| crystal | space group | case | method | remark | result | expt. |
|---|---|---|---|---|---|---|
| Ce2GeCl2 | P-3m1 | at 8 GPa | PBEsol+SOC | - | calculated electronic band gap 0.00 eV | - |
| tetragonal AsBa<sub>2</sub>F<sub>2</sub>SbZn<sub>2</sub> | No. 99 | - | r2SCAN | - | volume 23.0 Å³/atom | - |
| NaMoIn2F6 | Fm-3m | - | mBJ | - | total magnetic moment per atom 0.30 Bohr magnetons per atom | - |
| tetragonal AlFe<sub>2</sub>Ti | No. 123 | - | rVV10 | - | total magnetic moment per atom 0.18 Bohr magnetons per atom | AlFe2Ti (phase not stated): saturation moment per atom 0.0275 μB (4.2 K) |
| tetragonal CCu<sub>3</sub>S<sub>4</sub> | No. 121 | +1% [001] uniaxial strain | PET-MAD-S 1.6 (machine-learned potential) | - | volume 15.4 Å³/atom | - |
| monoclinic Fe<sub>2</sub>Ni<sub>6</sub>Pd | No. 12 | - | EAM (force field) | - | min. optical phonon freq. at Γ (imag. as negative) 97.56 1/cm | - |
| orthorhombic Co<sub>2</sub>Fe<sub>2</sub>Mn<sub>3</sub> | No. 69 | +2.4% [001] uniaxial strain | r2SCAN | - | longest Co–neighbour distance in the first coordination sphere 2.941 Å; mean transverse normal strain -0.561 % | - |
| tetragonal MgP<sub>2</sub>Pb | No. 122 | +2.4% [001] uniaxial strain, lateral dimensions fixed | GLLB-SC | - | CBM effective mass 0.11 m0 | - |
| TiNb3S4Se4 | P3m1 | - | rVV10 | - | incompressibility 45 GPa | - |
| Bi2SbS2 | C2/m | +1.5% biaxial strain in the (001) plane | r2SCAN | - | total energy per atom referenced to zero strain 1.981 meV atom⁻¹; mean in-plane stress σ<sub>∥</sub> (positive = tensile) 0.729 GPa | - |
| tetragonal AsCuPdSbSr | No. 129 | - | r2SCAN | - | a-axis lattice constant 4.554 Å; c-axis lattice parameter 10.15 Å; mass per unit volume 7.165 g cm⁻³; average nearest-neighbor distance 2.724 Å | - |
| orthorhombic copper aluminum ditelluride (CuAlTe<sub>2</sub>) | No. 40 | - | MACE-MPA-0 (machine-learned potential) | - | polycrystalline transverse sound velocity 1.978 km s⁻¹; Debye characteristic temperature from elastic data 216.5 K | CuAlTe2 (chalcopyrite, I-42d): Debye temperature 303 K |
| trigonal Al<sub>2</sub>InN<sub>4</sub>Sc | No. 156 | - | LDA | doubtful: it includes the strain energy of another functional's geometry | heat of formation -1.30 eV atom⁻¹ | - |
| AlNiCl6 | C2/m, #12 | biaxially strained by +4.5% in the (100) plane, cell otherwise fixed | rev-vdW-DF2 | - | total magnetic moment per atom 0.12 Bohr magnetons per atom | - |
| B2 CuSc | No. 221 | - | PBEsol | - | elastic stiffness c44 53.00 GPa; ν<sub>VRH</sub> 0.307; longitudinal sound velocity v<sub>l</sub> (polycrystalline) 5.348 km s⁻¹; polycrystalline transverse sound velocity 2.822 km s⁻¹; Debye characteristic temperature from elastic data 368.4 K | - |
| orthorhombic BaCuLuTe<sub>3</sub> | No. 63 | - | WC | - | hole effective mass (harmonic mean over directions) 0.292 m0 | - |